Relaxed structures from a DFT study of As on In's site at the P core of the 90° Shockley partial in InP (F-43m)

They can include metastable forms and reference structures, such as a clean host or a free molecule. Learned potentials proposed many of the starting structures, and made any amorphous part.

The defect in the dipole's cell (AsIn287P288), relaxed in r2SCAN:
576
Lattice="20.4103 -20.5032 0.021 22.9027 20.5032 -0.0398 0 0 16.707" pbc="T T T"
P 11.418 -10.672 0.012
In 21.094 -9.818 0.004
P 21.146 -7.256 0.008
P 28.299 -7.259 0.011
In 8.952 -6.369 0.01
In 23.557 -6.39 0.011
In 30.695 -6.427 0.036
P 30.768 -3.853 0.014
P 37.667 -3.907 0.013
P 8.852 -3.814 0.01
P 23.722 -3.828 0.013
In 18.935 -2.982 0.003
In 26.135 -2.948 0.017
P 19.377 -0.449 -0.001
In 1.108 0.427 -0.002
In 8.185 0.406 0.032
In 21.783 0.442 -0.011
P 22.074 2.993 -0.003
In 31.852 3.772 0.034
In 17.376 3.906 0.001
In 24.489 3.868 -0.004
P 31.889 6.349 0.017
P 17.44 6.449 0.011
P 24.6 6.422 -0.004
In 34.309 7.248 -0.026
In 19.831 7.287 0.001
In 27.022 7.264 0
P 12.645 9.8 -0.003
P 19.84 9.838 0.008
P 27.054 9.825 -0.009
In 15.034 10.65 0.047
In 22.235 10.696 -0.009
In 29.475 10.677 0.002
P 29.442 13.241 -0.021
P 22.181 13.253 -0.016
In 17.378 14.044 0.004
In 24.587 14.105 -0.025
In 19.623 17.496 -0.032
P 3.531 -0.442 0.062
P 14.989 13.205 0.116
In 14.547 0.595 0.201
In 33.158 -3.066 0.288
P 33.917 -0.532 0.707
In 12.056 0.595 1.464
P 35.935 -0.575 1.689
P 12.755 -3.72 1.926
In 12.673 -6.299 2.026
In 25.422 0.442 2.01
In 40.836 0.451 2.028
P 11.425 3.039 2.014
In 35.541 3.676 2.033
In 6.756 3.897 2.03
P 35.491 6.282 2.048
In 9.066 7.286 2.033
In 23.219 17.512 2.042
P 22.83 20.058 2.038
P 17.621 -17.503 2.075
In 20.036 -16.645 2.085
P 19.914 -14.091 2.086
P 27.084 -14.058 2.067
In 15.02 -13.284 2.085
In 22.322 -13.235 2.089
P 15.03 -10.7 2.085
P 22.293 -10.676 2.089
P 29.45 -10.673 2.083
In 31.858 -9.883 2.098
In 10.215 -9.77 2.107
In 17.459 -9.829 2.091
In 24.693 -9.808 2.093
P 17.517 -7.261 2.098
P 31.838 -7.34 2.109
P 10.232 -7.183 2.095
P 24.742 -7.247 2.095
In 19.944 -6.404 2.095
In 27.145 -6.39 2.101
P 5.222 -3.819 2.1
P 20.106 -3.842 2.101
P 27.297 -3.818 2.097
In 36.447 -3.101 2.096
In 22.531 -2.964 2.088
In 29.723 -3.001 2.142
In 7.646 -2.916 2.136
In 15.282 -2.927 2.06
P 15.911 -0.44 2.12
P 22.973 -0.425 2.067
P 30.38 -0.388 2.063
In 4.784 0.43 2.126
In 18.284 0.428 2.112
P 32.988 2.743 2.14
P 4.392 2.977 2.065
P 18.507 2.986 2.088
P 25.714 2.992 2.068
In 28.168 3.816 2.08
In 13.786 3.944 2.05
In 20.899 3.857 2.089
P 21.005 6.414 2.09
P 28.248 6.383 2.079
P 13.839 6.479 2.087
In 30.687 7.214 2.123
In 16.243 7.27 2.098
In 23.404 7.282 2.086
P 16.241 9.817 2.121
P 23.436 9.841 2.082
P 30.711 9.8 2.086
In 18.631 10.671 2.096
In 25.847 10.697 2.078
P 18.578 13.224 2.096
P 25.812 13.258 2.067
In 20.966 14.089 2.074
In 28.229 14.124 2.07
P 20.83 16.645 2.052
In 34.201 -6.463 2.242
P 7.237 -0.377 2.25
P 34.089 -3.91 2.464
As 32.664 0.347 2.526
P 12.323 -0.42 3.855
P 39.542 -0.435 4.041
In 37.059 0.43 4.007
P 13.86 -7.19 4.146
In 11.646 -2.885 4.086
P 26.532 -0.44 4.118
In 1.13 0.432 4.141
In 28.961 0.415 4.105
P 14.923 2.974 4.123
P 36.832 2.97 4.126
P 7.876 3.104 4.139
In 39.28 3.837 4.113
In 10.266 3.94 4.112
P 10.256 6.483 4.122
In 34.301 7.212 4.147
P 29.511 13.304 4.15
P 24.434 16.648 4.133
In 19.619 17.527 4.122
P 21.226 -17.52 4.171
In 23.628 -16.661 4.177
P 16.27 -14.108 4.169
P 23.505 -14.107 4.176
In 25.901 -13.251 4.172
In 18.693 -13.248 4.171
P 11.419 -10.7 4.181
P 18.675 -10.688 4.173
P 25.853 -10.698 4.178
In 28.249 -9.87 4.175
In 13.83 -9.776 4.164
In 21.089 -9.831 4.175
P 21.142 -7.271 4.176
P 28.247 -7.327 4.19
In 30.657 -6.58 4.208
In 16.31 -6.367 4.181
In 23.547 -6.4 4.177
In 9.031 -6.241 4.186
P 30.633 -4.055 4.237
P 37.675 -3.881 4.182
P 16.434 -3.803 4.191
P 23.699 -3.843 4.17
P 9.067 -3.635 4.193
In 3.936 -2.992 4.177
In 18.902 -2.964 4.181
In 26.105 -2.976 4.169
P 3.534 -0.449 4.167
P 19.371 -0.433 4.238
In 14.72 0.401 4.196
In 21.802 0.436 4.18
P 29.357 2.943 4.197
P 22.089 2.989 4.17
In 17.311 3.834 4.167
In 24.506 3.857 4.159
P 31.897 6.261 4.203
P 17.406 6.394 4.184
P 24.617 6.419 4.165
In 12.652 7.293 4.173
In 19.801 7.253 4.176
In 27.037 7.275 4.163
P 12.638 9.834 4.181
P 19.825 9.81 4.178
P 27.081 9.845 4.159
In 15.042 10.633 4.211
In 22.22 10.679 4.17
In 29.506 10.721 4.163
P 22.171 13.236 4.16
In 17.38 14.063 4.184
In 24.574 14.093 4.151
In 31.864 3.648 4.304
P 15.012 13.176 4.26
In 8.362 0.586 4.378
In 32.868 -2.995 4.604
P 32.063 -0.592 5.321
In 10.847 0.588 5.651
P 30.031 -0.694 6.133
P 36.067 -0.508 6.131
In 40.808 0.429 6.134
P 17.591 -17.521 6.245
P 15.051 -10.658 6.249
In 25.39 0.45 6.228
P 11.431 3.037 6.176
In 13.821 3.858 6.225
P 13.834 6.416 6.242
P 35.556 6.399 6.239
In 9.064 7.274 6.224
P 30.707 9.808 6.248
In 25.844 10.681 6.245
P 25.802 13.24 6.236
In 20.965 14.095 6.243
In 28.218 14.1 6.23
P 20.823 16.655 6.213
In 23.214 17.521 6.216
P 22.841 20.072 6.181
In 20.013 -16.666 6.256
P 19.895 -14.109 6.263
P 27.08 -14.068 6.274
In 22.305 -13.258 6.265
In 15.068 -13.223 6.259
P 22.267 -10.701 6.268
P 29.446 -10.682 6.267
In 31.85 -9.88 6.297
In 10.216 -9.778 6.267
In 17.478 -9.814 6.26
In 24.666 -9.844 6.264
P 17.53 -7.255 6.255
P 24.685 -7.293 6.273
P 31.841 -7.34 6.313
P 10.231 -7.189 6.269
In 27.085 -6.479 6.282
In 19.954 -6.403 6.263
In 12.671 -6.304 6.258
P 27.124 -3.933 6.29
P 5.202 -3.849 6.254
P 20.11 -3.847 6.257
P 12.743 -3.719 6.267
In 29.505 -3.18 6.313
In 22.534 -2.975 6.26
In 36.499 -3.046 6.275
In 7.613 -2.924 6.258
In 15.249 -2.913 6.301
P 6.993 -0.436 6.31
P 22.975 -0.439 6.258
In 4.625 0.422 6.289
In 18.126 0.432 6.312
P 4.381 2.98 6.251
P 18.484 2.979 6.259
P 25.691 2.998 6.256
In 20.89 3.841 6.253
In 28.127 3.849 6.26
In 35.627 3.839 6.267
In 6.756 3.885 6.255
P 20.999 6.402 6.261
P 28.237 6.407 6.257
In 30.68 7.225 6.264
In 16.226 7.253 6.272
In 23.403 7.266 6.253
P 16.234 9.804 6.296
P 23.432 9.827 6.254
In 18.628 10.655 6.265
P 18.583 13.208 6.259
In 34.232 -6.529 6.378
P 15.665 -0.376 6.419
P 33.228 2.912 6.421
P 34.192 -3.994 6.498
In 33.77 0.412 6.875
P 10.577 -0.436 8.029
In 37.343 0.392 8.146
P 21.215 -17.524 8.345
In 25.892 -13.207 8.348
In 13.841 -9.8 8.344
P 13.894 -7.231 8.323
In 16.335 -6.395 8.349
P 37.693 -3.931 8.348
P 16.487 -3.841 8.346
In 3.963 -2.982 8.35
In 11.272 -2.905 8.257
P 19.375 -0.451 8.347
P 39.736 -0.456 8.266
P 26.573 -0.436 8.302
In 1.109 0.424 8.342
In 21.782 0.44 8.329
In 29.033 0.42 8.271
P 36.876 2.929 8.326
P 7.932 2.979 8.321
P 22.072 2.99 8.347
P 29.374 2.961 8.326
P 15.002 3.108 8.338
In 39.287 3.849 8.31
In 10.292 3.89 8.276
In 24.488 3.86 8.343
P 10.252 6.438 8.305
P 24.601 6.417 8.346
In 12.654 7.246 8.331
In 34.303 7.248 8.33
In 27.022 7.266 8.345
P 12.645 9.788 8.347
P 27.053 9.826 8.34
In 22.234 10.694 8.342
In 29.477 10.672 8.338
P 29.442 13.237 8.325
P 22.179 13.251 8.333
In 17.387 14.024 8.35
In 24.585 14.103 8.324
P 24.451 16.66 8.303
In 19.637 17.492 8.315
In 23.613 -16.662 8.355
P 16.277 -14.095 8.35
P 23.507 -14.103 8.354
In 18.698 -13.241 8.354
P 11.416 -10.671 8.364
P 18.67 -10.68 8.355
P 25.868 -10.658 8.354
In 21.085 -9.827 8.357
In 28.273 -9.828 8.354
P 21.127 -7.267 8.361
P 28.299 -7.274 8.367
In 8.952 -6.369 8.359
In 23.534 -6.404 8.364
In 30.702 -6.449 8.397
P 30.783 -3.889 8.395
P 8.852 -3.814 8.362
P 23.668 -3.844 8.367
In 18.932 -2.984 8.353
In 26.068 -2.967 8.374
P 3.533 -0.444 8.41
In 8.185 0.403 8.385
In 31.854 3.772 8.433
In 17.377 3.904 8.352
P 17.439 6.449 8.361
P 31.88 6.351 8.373
In 19.83 7.284 8.351
P 19.837 9.836 8.356
In 15.039 10.623 8.392
P 15.003 13.17 8.448
In 33.184 -3.085 8.642
In 14.553 0.594 8.553
P 33.952 -0.628 9.294
In 12.06 0.593 9.817
P 36.029 -0.637 10.102
P 12.758 -3.716 10.279
P 17.627 -17.508 10.424
In 20.037 -16.649 10.437
P 19.913 -14.095 10.438
P 27.08 -14.065 10.421
In 15.029 -13.266 10.439
In 22.319 -13.243 10.441
P 15.034 -10.687 10.439
P 22.283 -10.686 10.442
P 29.445 -10.686 10.438
In 17.462 -9.824 10.445
In 24.682 -9.824 10.445
P 24.716 -7.269 10.447
P 10.233 -7.174 10.447
In 27.115 -6.427 10.448
In 12.675 -6.294 10.378
P 27.221 -3.868 10.445
In 15.286 -2.924 10.414
P 30.034 -0.505 10.394
P 22.924 -0.428 10.434
In 40.857 0.447 10.37
In 25.351 0.452 10.38
P 4.389 2.973 10.418
P 11.425 3.037 10.367
P 18.507 2.986 10.442
P 25.701 2.996 10.427
In 35.54 3.719 10.407
In 28.155 3.833 10.428
In 6.754 3.891 10.383
In 13.787 3.941 10.404
In 20.9 3.854 10.443
P 35.506 6.317 10.405
P 21.005 6.412 10.442
P 28.239 6.399 10.432
P 13.839 6.476 10.441
In 9.062 7.275 10.387
In 23.406 7.279 10.437
P 23.435 9.839 10.434
P 30.706 9.826 10.434
In 18.633 10.661 10.449
In 25.846 10.698 10.428
P 18.583 13.213 10.448
P 25.81 13.259 10.418
In 20.969 14.084 10.426
In 28.229 14.121 10.418
P 20.839 16.64 10.403
In 23.226 17.508 10.394
P 22.847 20.055 10.386
In 31.857 -9.91 10.452
In 10.216 -9.759 10.456
P 31.845 -7.373 10.465
P 17.513 -7.258 10.453
In 19.938 -6.405 10.451
P 5.221 -3.821 10.451
P 20.087 -3.845 10.46
In 36.519 -3.152 10.457
In 22.507 -2.968 10.451
In 29.618 -3.048 10.465
In 7.645 -2.917 10.488
P 15.918 -0.438 10.474
In 4.782 0.427 10.478
In 18.294 0.426 10.468
In 30.672 7.247 10.46
In 16.244 7.263 10.453
P 16.242 9.809 10.477
In 34.225 -6.547 10.584
P 7.236 -0.379 10.603
P 33.027 2.882 10.568
P 34.17 -4.01 10.762
In 32.34 0.417 10.985
P 12.326 -0.418 12.21
In 37.128 0.431 12.305
In 11.647 -2.883 12.44
P 39.593 -0.438 12.394
In 28.83 0.436 12.418
P 21.228 -17.521 12.525
In 23.629 -16.663 12.531
P 16.28 -14.101 12.52
P 23.505 -14.108 12.53
In 25.9 -13.254 12.527
In 18.701 -13.244 12.525
P 11.422 -10.673 12.536
P 18.678 -10.685 12.527
P 25.851 -10.701 12.532
In 28.248 -9.876 12.53
In 13.836 -9.762 12.517
In 21.091 -9.83 12.53
P 21.139 -7.271 12.532
P 28.244 -7.334 12.538
P 13.862 -7.179 12.501
In 16.313 -6.361 12.538
In 23.543 -6.401 12.532
In 9.032 -6.236 12.54
P 30.639 -4.076 12.537
P 16.434 -3.798 12.549
P 23.684 -3.845 12.531
P 9.067 -3.63 12.547
In 3.938 -2.994 12.531
In 18.901 -2.962 12.546
In 26.086 -2.982 12.527
P 3.537 -0.451 12.523
P 26.448 -0.436 12.503
In 1.134 0.431 12.496
P 14.924 2.975 12.478
P 22.085 2.991 12.529
P 29.354 2.957 12.536
P 36.859 2.973 12.47
P 7.874 3.103 12.494
In 17.312 3.834 12.523
In 39.296 3.844 12.464
In 10.265 3.936 12.466
In 24.5 3.859 12.518
P 17.406 6.395 12.542
P 24.615 6.422 12.522
P 10.255 6.479 12.477
In 34.31 7.246 12.494
In 12.652 7.287 12.53
In 19.802 7.252 12.531
In 27.033 7.286 12.518
P 12.64 9.826 12.54
P 19.824 9.81 12.536
P 27.079 9.853 12.514
In 22.221 10.677 12.524
In 29.502 10.733 12.517
P 22.171 13.236 12.516
P 29.51 13.314 12.504
In 17.394 14.038 12.545
In 24.575 14.092 12.506
P 24.434 16.647 12.491
In 19.644 17.523 12.48
In 30.656 -6.6 12.554
P 37.71 -3.911 12.556
P 19.369 -0.431 12.604
In 14.723 0.402 12.55
In 21.799 0.439 12.561
In 31.842 3.796 12.632
P 31.877 6.368 12.571
In 15.048 10.616 12.575
P 15.024 13.156 12.632
In 8.361 0.584 12.732
In 32.932 -3.143 12.835
P 32.248 -0.652 13.436
In 10.847 0.587 14.005
P 30.198 -0.625 14.317
P 36.157 -0.496 14.436
In 40.824 0.434 14.493
P 11.431 3.037 14.531
P 22.851 20.072 14.542
P 17.603 -17.517 14.598
In 20.022 -16.66 14.61
P 19.902 -14.103 14.617
P 27.081 -14.066 14.629
In 15.08 -13.212 14.607
In 22.312 -13.25 14.62
P 22.277 -10.691 14.622
P 29.449 -10.677 14.622
P 15.057 -10.648 14.602
In 10.218 -9.766 14.625
In 17.484 -9.808 14.614
In 24.676 -9.828 14.617
P 24.706 -7.273 14.624
P 10.232 -7.18 14.626
P 17.536 -7.249 14.611
In 19.96 -6.398 14.621
In 27.107 -6.447 14.626
In 12.672 -6.299 14.614
P 27.187 -3.891 14.626
P 5.202 -3.848 14.611
P 20.119 -3.843 14.619
P 12.743 -3.715 14.623
In 29.575 -3.116 14.595
In 22.545 -2.97 14.63
In 36.508 -3.048 14.618
In 7.614 -2.922 14.613
P 22.991 -0.434 14.64
In 4.623 0.422 14.646
In 25.411 0.456 14.643
P 4.381 2.981 14.607
P 18.484 2.981 14.617
P 25.691 3.005 14.617
In 20.888 3.845 14.612
In 6.756 3.886 14.609
In 13.821 3.859 14.581
In 28.123 3.859 14.595
In 35.653 3.869 14.588
P 13.834 6.417 14.6
P 20.999 6.405 14.618
P 28.233 6.417 14.613
P 35.563 6.422 14.584
In 9.066 7.277 14.579
In 16.227 7.254 14.633
In 23.402 7.27 14.608
In 30.663 7.267 14.643
P 23.433 9.83 14.61
P 30.702 9.839 14.613
In 18.63 10.654 14.626
In 25.845 10.683 14.604
P 18.586 13.207 14.631
P 25.802 13.243 14.593
In 20.968 14.095 14.603
In 28.218 14.102 14.588
P 20.827 16.655 14.581
In 23.218 17.521 14.578
In 31.852 -9.873 14.652
P 31.844 -7.33 14.668
In 34.235 -6.519 14.735
In 15.249 -2.91 14.659
P 6.992 -0.435 14.667
In 18.123 0.435 14.673
P 33.228 2.975 14.709
P 16.235 9.806 14.666
P 15.663 -0.374 14.776
P 34.188 -3.97 14.851
In 33.88 0.512 15.001
P 10.575 -0.436 16.383
In 37.353 0.416 16.49
In 11.27 -2.904 16.613
P 39.734 -0.45 16.622
In 29.253 0.431 16.593
In 10.293 3.895 16.63
P 21.217 -17.521 16.703
In 23.615 -16.658 16.711
P 16.281 -14.087 16.702
P 23.511 -14.097 16.709
In 18.704 -13.233 16.708
In 25.895 -13.2 16.702
P 18.678 -10.672 16.708
P 25.872 -10.649 16.707
In 13.843 -9.8 16.699
In 28.275 -9.816 16.707
P 13.896 -7.231 16.678
In 16.336 -6.394 16.704
P 16.489 -3.84 16.702
In 3.964 -2.98 16.708
P 26.736 -0.428 16.659
P 36.884 2.945 16.654
P 7.933 2.982 16.675
P 29.387 2.98 16.659
P 15.002 3.109 16.693
In 39.302 3.86 16.659
P 10.255 6.444 16.659
In 12.655 7.255 16.686
P 24.453 16.661 16.664
